formula	system	method	remark	result
CHF3 adsorbed on Cl-terminated Ge(100)-(2×1) with one Cl per dimer atom	adsorbed as the whole molecule, 0.78 per square nanometre	r²SCAN+rVV10	not checked against measurements	ΔE_ads (negative means binding) -0.20 eV
NiCp2 adsorbed on Ni-terminated δ-Ni2Si(100) (axes b < a < c) precovered with 6.4 CH3 per nm²	in-plane cell area 1.57 nm²	rev-vdW-DF2	this method missed its lab check on clean surfaces	binding energy to the surface (negative if bound) -0.94 eV; change in adsorption energy relative to the clean surface (positive = weaker binding) 0.80 eV
amorphous SiO2 bearing 4.1 OH per nm², with adsorbed BCl3	adsorbed as the whole molecule, 0.69 per square nanometre	RPA@PBEsol//r²SCAN+rVV10	not checked against measurements; one small patch, and a learned potential made the glass; the surface is metastable, as it has a lower form	ΔE_ads (negative means binding) -0.63 eV
adsorbed GeH4 on hydroxylated bixbyite-type Y2O3(111), 3.1 bridging OH/nm²	adsorbed as the whole molecule, 0.52 per square nanometre	rev-vdW-DF2//r²SCAN+rVV10	not checked against measurements	ΔE_ads (negative means binding) -0.33 eV
AlH3(N(CH3)3) adsorbed on Al/Ni-terminated NiAl(110) precovered with 22.4 Ni per nm²	in-plane cell area 0.94 nm²	optB88-vdW//rev-vdW-DF2	the same calculation in rev-vdW-DF2 missed its lab check on clean surfaces; a bond is so stretched that an adsorbate may be little more than its pieces; an adsorbed state may be short-lived; it may split as it lands	binding energy to the surface (negative if bound) -2.97 eV; change in adsorption energy relative to the clean surface (positive = weaker binding) -1.14 eV
AlMe2Cl adsorbed on bare TiN(111), ending in Ti	adsorbed as the whole molecule, 1.08 per square nanometre	vdW-DF2	the same calculation in r2SCAN+rVV10 missed its lab check; the program warned about an electronic state; may include a change of the slab's magnetic state; counts from the monomer, though the vapour can be largely dimers; at best metastable, as a reacted form is lower in r2SCAN+rVV10	ΔE_ads (negative means binding) -1.32 eV
CH2CO adsorbed on Si-terminated MnP-type RhSi(011) (axes b < a < c)	-	RPBE//rev-vdW-DF2	the same calculation in rev-vdW-DF2 missed its lab check	binding energy to the surface (negative if bound) -0.87 eV; E_form (ref. CH4(g), H2O(g), H2(g)) 3.08 eV
MoF6 adsorbed on fluorinated α-Al2O3(0001), with 15.3 bridging F per nm²	coverage 0.73 per nm², intact	rev-vdW-DF2//r²SCAN+rVV10	not checked against measurements	ΔE_ads (negative means binding) -0.18 eV
EtOH adsorbed on hydroxylated monoclinic HfO2(-111), with 2.3 terminal OH, 2.3 bridging OH and 2.3 H2O per nm²	adsorbed as the whole molecule, 0.76 per square nanometre	ωB97M-V//r²SCAN+rVV10	not checked against measurements	ΔE_ads (negative means binding) -1.25 eV
PCl3 adsorption complex on clean W(110)	adsorbed as the whole molecule, 0.88 per square nanometre	r²SCAN+rVV10	this method missed its lab check; at best metastable, as a reacted form is lower in r2SCAN+rVV10	ΔE_ads (negative means binding) -2.60 eV
HfCl4 adsorbed on Si(100)-(2×1) with one OH and one H per dimer, all OH on the same side of the row	adsorbed as the whole molecule, 0.85 per square nanometre	RPA@PBEsol//r²SCAN+rVV10	not checked against measurements	ΔE_ads (negative means binding) -1.14 eV
H2O on AlN(0001) covered by F at three-quarters of a monolayer, counted per top Al atom	adsorbed as the whole molecule, 1.00 per square nanometre	r²SCAN+rVV10	not checked against measurements; the slab has an unscreened polarization field; a bond of the surface opens	ΔE_ads (negative means binding) -2.35 eV